- CsW3O9 in P6/mmm, under an applied pressure of 2.5 GPa: PBEsol ΔV/V -1.308 %
- Bi3SbTe6 in Pm, uniaxial [100] strain of -1.2%: GFN1-xTB (tight binding) energy difference ΔE with respect to the unstrained lattice 0.568 meV/atom, uniaxial stress (+ tensile, − compressive) -0.489 GPa